Calculated properties

With G0W0@r2SCAN (with r2SCAN's spin-orbit coupling added), we obtain for AlGaN₂ (P3m1) a calculated spin-orbit-corrected G0W0 minimum direct gap of 4.72 eV and a calculated G₀W₀+SOC gap difference E_g(direct) − E_g(fundamental) of 0.00 eV.
Calculations on beta-TaON with G0W0@r2SCAN (with r2SCAN's spin-orbit coupling added) yield a calculated spin-orbit-corrected G0W0 minimum direct gap of 3.24 eV and a calculated G₀W₀+SOC gap difference E_g(direct) − E_g(fundamental) of 0.18 eV.
With G0W0@r2SCAN (with r2SCAN's spin-orbit coupling added), we obtain for CaZr(BO3)2 (R-3) a calculated spin-orbit-corrected G0W0 minimum direct gap of 7.48 eV and a calculated G₀W₀+SOC gap difference E_g(direct) − E_g(fundamental) of 0.00 eV.
With G0W0@r2SCAN (with r2SCAN's spin-orbit coupling added), we obtain for TeSe₅ (C2) a calculated spin-orbit-corrected G0W0 minimum direct gap of 1.38 eV and a calculated G₀W₀+SOC gap difference E_g(direct) − E_g(fundamental) of 0.05 eV.